Calculated properties

| Formula | Space group | Case | Theory | Result |
|---|---|---|---|---|
| ScSH (11-20) | No. 187 | 8.7 Å film | HSE03 | calculated energy gap 2.2 eV |
| Ti2Pt2In | - | (100)-cut slab, about 7 Å thick (on the ordered crystal's own axes), with Cu for the outermost Pt | PBEsol | E_vac − EF 4.1 eV |
| Hf5Ga | No. 65 | Ge substitutional on Ga (Ge_Ga), 1 in 6 | r²SCAN+SOC | D(E) averaged from about 0.4 eV below to about 0.4 eV above EF 0.960 states/eV per atom |
| NaScS2 (11-20) | No. 166 | 7.4 Å film | r²SCAN+rVV10 | calculated Eg (direct) 2.409 eV |